First-principles data

compound & symmetry & system & functional & remark & result & expt. \\
\hline
LiC$_{2}$S$_{2}$ & C2/m & - & r2SCAN & without LO-TO splitting & highest Γ-point phonon frequency 1486 cm-1 & - \\
TiYB4 & P6/mmm, hexagonal & - & HSE12 & - & C33 446.1 GPa; C44 226.1 GPa; Voigt-Reuss-Hill Poisson ratio ν$_{VRH}$ 0.106; longitudinal acoustic velocity (polycrystalline average) 10.30 km/s; S-wave velocity of the polycrystalline material 6.842 km/s; elastic Debye temperature θ$_{D}$ 1034 K & - \\
kesterite ZnCu$_{2}$GeTe$_{4}$ & - & ε$_{biax}$ = -0.5% in the (110) plane & r2SCAN & - & lowest optical phonon frequency at Γ (imaginary shown as negative) 55.90 cm-1 & - \\
AsBi$_{5}$ & Cm & - & rVV10 & - & DOS near E$_{F}$ (about ±0.4 eV) 0.308 states/eV per atom & - \\
Br3SbSr3 & Pm-3m, No. 221 & in the unit cell of Sr3AsBr3 & DD-r²SCANH & - & calculated E$_{g}$^dir 2.607 eV & - \\
RbSbCl$_{3}$F & P1 & - & AM05 & - & m$_{e}$* 0.68 m₀ & - \\
15R-SiC & - & pressure: 15 GPa & r2SCAN & - & lattice parameter a 3.019 angstrom; c lattice constant 37.03 angstrom; calculated density 3.417 g cm⁻³; average distance from each atom to its closest neighbor 1.848 angstrom; shortest Si–neighbor distance in the first coordination shell 1.847 angstrom; distance from Si to its farthest first-shell neighbor 1.856 angstrom & SiC (15R, R3m) at ambient pressure: a = 3.073, c = 37.7 Å (hexagonal axes), density = 3.21 g/cm³ \\
Zn$_{2}$Hg$_{2}$BeSe$_{5}$ & I$\bar{4}$m2 & under uniaxial strain of -1.2% in the [100] direction & PBEsol & - & lowest optical phonon frequency at Γ (imaginary shown as negative) 23.63 cm-1 & - \\
GaTiSi & Cmcm & pressure: 3 GPa & HISS & - & calculated energy gap 0.00 eV & - \\
zinc-blende AlP & F-43m & +3% biaxial strain in the (111) plane, other dimensions held & r2SCAN & - & strain energy per atom 24.43 meV per atom; half-trace of the in-plane stress tensor (compression negative) 5.956 GPa & - \\
GaZnTiAl & Pmmm & - & AM05 & - & DOS near E$_{F}$ (about ±0.2 eV) 0.291 states/eV per atom; avg. Fermi velocity v$_{F}$ 6.542 10⁵ m/s & - \\
W$_{7}$Ge & Pm$\bar{3}$ & using the V$_{7}$Ge cell parameters & r2SCAN & - & room-temperature resistivity 21.1 μΩ·cm & - \\
Pd & Fm$\bar{3}$m & ε$_{biax}$ = -0.8% in the (110) plane & HSE06 & - & calculated energy gap 0.00 eV & unstrained Pd (Fm-3m): band gap = 0 eV (a metal, no gap) \\
GaPt$_{2}$Al$_{4}$Ge & P$\bar{6}$m2 & - & r2SCAN & - & volume 16.4 A^3/atom & - \\
1T-PdSe$_{2}$ & - & +2% uniaxial deformation along [0001], cell otherwise fixed & r2SCAN & - & average distance from each atom to its closest neighbor 2.528 angstrom; shortest Pd–neighbor distance in the first coordination shell 2.528 angstrom; distance from Pd to its farthest first-shell neighbor 2.528 angstrom & - \\
Rb3YCl6 & R-3 & - & LDA & without LO-TO splitting & highest Γ-point phonon frequency 281 cm-1 & - \\